Crystal  Symmetry  Case  Functional  Remark  Result
A15 PdV3  -  Zn_V, 8.33% Zn  r2SCAN meta-GGA  -  unit cell dimension a 4.781 angstrom; doped-site bond distance d_avg, averaged over the 14 nearest neighbours 2.778 angstrom; ΔV/V (per-atom volumes) 0.021 %
AgSSb  Pnma  N_S, 1 in 8  SCAN+rVV10  doubtful: it includes the strain energy of another functional's geometry  energy of substitution 2.62 eV
LaZnNiGe2  I-4m2  -  HSE06 hybrid DFT  doubtful: it includes the strain energy of another functional's geometry  E_f -0.67 eV per atom
FrInO2  I-42d  (110) face, 20.2 Å film  HSE06 hybrid DFT  -  calculated direct band gap 2.778 eV